| Compound | Symmetry | Case | Functional | Remark | Highest phonon wavenumber at q = 0 (without LO–TO splitting) [cm-1] |
|---|---|---|---|---|---|
| Au1 Ba1 F6 Na1 | No. 5 | - | HSE03 | without LO-TO splitting | 641 |
| Mg2 N2 Ni1 | No. 12 | - | SevenNet-l3i5 (machine-learned potential) | without LO-TO splitting | 667 |
| Na2ZrBr6 | Fm-3m | - | r2SCAN | without LO-TO splitting | 232 |
| Ge3Si11 | I-4m2 | - | r2SCAN | without LO-TO splitting | 507 |
| Pd3Au | I4/mmm | -2.25% biaxial strain in the (100) plane, other dimensions held | HSE06 | without LO-TO splitting | 219 |
| Ag1 As3 O6 | No. 10 | - | HSE06 | without LO-TO splitting | 652 |
| Al1 Sr1 Zn3 | No. 107 | - | HSE06 | without LO-TO splitting | 255 |
| CaF2-type PtAl₂ | - | uniaxial strain ε = -1.2% along [111] | r2SCAN | without LO-TO splitting | 299 |